DFT results

Task: estimate the HSE06 hybrid DFT result for a defect pair of a substitutional gold impurity and hydrogen at an interstitial site in diamond cubic Si (spin-polarized, total moment 1 μB at charge state -1 and 0 μB at charge state -2) (remark: the carrier changes its orbital on the way; such barriers missed their lab check, and real ones can be far lower).
Answer: electron capture barrier Eb (classical, CCD, initial charge state q = -1) 0.00 eV, Marcus barrier for conduction-band electron capture by the -1 charge state 0.00 eV and Marcus barrier for hole capture in charge state -2 1.35 eV

Task: estimate the HISS result for interstitial Ir in beta-Si3N4 (P63/m) (net spin 0 μB at charge -1 and 1 μB at charge -2) (remark: one charge is never the lowest (negative U); such barriers missed their lab check, and real ones can be far lower).
Answer: electron capture barrier Eb (classical, CCD, initial charge state q = -1) 0.15 eV

Task: estimate the HISS result for the indium vacancy in InGaZnO₄ (No. 10) (cation-ordered model, 6-fold O-coordinated In site, mean neighbour distance 2.19 Å, spin moment 1 μB at charge -2 and 0 μB at charge -3) (remark: such barriers missed their lab check, and real ones can be far lower).
Answer: electron capture barrier Eb (classical, CCD, initial charge state q = -2) 0.06 eV, Marcus barrier for conduction-band electron capture by the -2 charge state 0.08 eV and Marcus barrier for hole capture in charge state -3 0.10 eV

Task: estimate the HISS result for the boron vacancy in cubic BAs (spin-polarized, total moment 3 μB at charge state 0 and 2 μB at charge state -1) (remark: the spin is unsure; the carrier changes its orbital on the way; from an extrapolated curve; such barriers missed their lab check, and real ones can be far lower).
Answer: classical barrier to hole trapping by the defect in charge state -1, from configuration-coordinate curves 1.38 eV

Q: What does HSE06 hybrid DFT give for a fluorine substitutional on oxygen in o-HfO₂ (No. 29) (O site, CN = 3 (Hf), d_avg = 2.10 Å, M = 0 μB (q = +1), 1 μB (q = 0)) (remark: one charge is never the lowest (negative U); from an extrapolated curve; such barriers missed their lab check, and real ones can be far lower)?
A: The electron capture barrier Eb (classical, CCD, initial charge state q = +1) is 0.08 eV and the Marcus barrier for conduction-band electron capture by the +1 charge state is 0.10 eV.

Task: estimate the HSE06 hybrid DFT result for interstitial F in zinc-blende SiGe (F-43m) (an ordered alloy, net spin 0 μB at charge +1 and 1 μB at charge 0) (remark: the same atoms are lower as another defect; one charge is never the lowest (negative U); from an extrapolated curve; such barriers missed their lab check, and real ones can be far lower).
Answer: electron capture barrier Eb (classical, CCD, initial charge state q = +1) 0.00 eV, Marcus barrier for conduction-band electron capture by the +1 charge state 0.00 eV and Marcus barrier for hole capture in charge state 0 0.31 eV

Task: estimate the HISS result for a tungsten substitutional on tin in rutile SnO₂ (spin-polarized, total moment 0 μB at charge state +2 and 1 μB at charge state +1) (remark: such barriers missed their lab check, and real ones can be far lower).
Answer: electron capture barrier Eb (classical, CCD, initial charge state q = +2) 0.10 eV, Marcus barrier for conduction-band electron capture by the +2 charge state 0.10 eV, classical barrier to hole trapping by the defect in charge state +1, from configuration-coordinate curves 0.59 eV and Marcus barrier for hole capture in charge state +1 0.54 eV

Q: What does HSE06 hybrid DFT give for Al on Zr's site in monoclinic ZrO2 (P21/c) (net spin 1 μB at charge 0 and 0 μB at charge -1) (remark: the same atoms are lower as another defect; such barriers missed their lab check, and real ones can be far lower)?
A: The electron capture barrier Eb (classical, CCD, initial charge state q = 0) is 1.99 eV.